Calculated properties

* rhombohedral NbAu$_2$Ag(11-20) slab (space group R3m), 7.3 Å thick: HSE06 WF 4.4 eV
* monoclinic Ga$_3$Al$_3$NAs$_5$ (space group Pm), neutral Al antisite on the As site (Al$_{\mathrm{As}}$) (site 1 of 5), supercell size: 24 atoms, reference: pure elements: PBEsol energy of formation 2.9 eV
* Y2ScNiCu2Al3 (space group Amm2): r²SCAN lattice parameter along the a axis 3.966 Å, cell length b 11.92 Å, unit cell dimension c 6.844 Å
* RhIn2S4 (space group Imma), Cl substituting for S (next to 3 In and 1 Rh), 1 in 16: HSE06 DOS within ~0.4 eV of E$_F$ 0.179 states/eV per atom